Computed values

Task: estimate the PBEsol result for Tl3Ag in Fm-3m.
Answer: volume 25.4 Å³/atom

Q: What does LAK give for rh-In2O3 (0001) (7.3 Å thin film) (remark: doubtful: it includes the strain energy of another functional's geometry)?
A: The surface energy is 1.42 J/m2.

Task: estimate the r2SCAN result for tetragonal InSn in #123.
Answer: density of states within about 0.4 eV of the Fermi level 0.520 states/eV per atom

Q: What does PBE give for tetragonal Ca3LaSi8 in #115?
A: The density of states within about 0.4 eV of the Fermi level is 0.295 states/eV per atom.

Task: estimate the PBEsol result for the (010) surface of VCo2NiSi2 in P21/m (3.5 Å film).
Answer: surface energy 2.42 J/m2

Q: What does HSE06 give for the Li_i⁰ defect in α-cristobalite-like CO2 in #92 (cell size N_atoms = 24)?
A: The calculated widest gap near the Fermi level is 3.693 eV, the calculated gap between filled and empty levels is 0.177 eV, the net spin moment of the cell is 1 μB and the largest spin moment on one atom is 0.269 μB.

Q: What does HSE03 give for a two-dimensional (2D) nanosheet of orthorhombic ordered WS1.5Se0.5 in #31 (1 ML)?
A: The calculated band gap is 2.24 eV.

Task: estimate the rev-vdW-DF2 result for a two-dimensional (2D) nanosheet of orthorhombic ordered Sn0.5Ge0.5S in #26 (2 monolayers).
Answer: calculated band gap 1.06 eV